DFT results

| compound | method | remark | result |
|---|---|---|---|
| non-crystalline Ta17.8Al8.1La4.2Si2.3O67.6 | r2SCAN+rVV10 | a learned potential made the glass | mass density 6.424 g/cc; Young's modulus E 96.6 GPa; average coordination number of the cations 5.47; average bond length d_avg 2.018 Å; energy of formation ΔE_f -3.17 eV atom⁻¹ |
| non-crystalline Zr31.4Al2.4O66.3 | r2SCAN+rVV10 | a learned potential made the glass | mass density 5.416 g/cc; Young's modulus E 144 GPa; average coordination number of the cations 6.48; average bond length d_avg 2.117 Å; energy of formation ΔE_f -3.64 eV atom⁻¹ |
| non-crystalline GeTeSe (atomic ratio Ge:Te:Se = 40:49.8:10.2) | a learned potential | - | mass density 5.197 g/cc; total atom concentration 31.09 atoms/nm³; mean coordination number ⟨r⟩ 2.902 |
| non-crystalline SbTeSe (atomic ratio Sb:Te:Se = 33:35:32) | r2SCAN+rVV10 | a learned potential made the glass | mass density 5.580 g/cc; Young's modulus E 20.6 GPa; mean coordination 2.64; average bond length d_avg 2.774 Å; energy of formation ΔE_f -0.0796 eV atom⁻¹ |
| non-crystalline GeSeS (atomic ratio Ge:Se:S = 5:89:6) | r2SCAN+rVV10 | a learned potential made the glass | mass density 4.102 g/cc; Young's modulus E 11.5 GPa; mean coordination 2.11; average bond length d_avg 2.347 Å; energy of formation ΔE_f 0.0488 eV atom⁻¹ |
| non-crystalline Zn13.6Si11.2Sn8.5Ga5.4O61.2 | r2SCAN+rVV10 | a learned potential made the glass | mass density 4.736 g/cc; Young's modulus E 91.9 GPa; average coordination number of the cations 4.59; average bond length d_avg 1.905 Å; energy of formation ΔE_f -2.13 eV atom⁻¹ |
| amorphous Ge33Sb25Te27S15 | r2SCAN+rVV10 | a learned potential made the glass | mass density 5.281 g/cc; Young's modulus E 30.5 GPa; mean coordination 2.96; average bond length d_avg 2.657 Å; energy of formation ΔE_f 0.0109 eV atom⁻¹ |
| amorphous Al48Hf42Si5Zr5 oxynitride with 33% N | r2SCAN+rVV10 | a learned potential made the glass | mass density 6.412 g/cc; Young's modulus E 155 GPa; average coordination number of the cations 5.00; average bond length d_avg 1.982 Å; energy of formation ΔE_f -2.74 eV atom⁻¹ |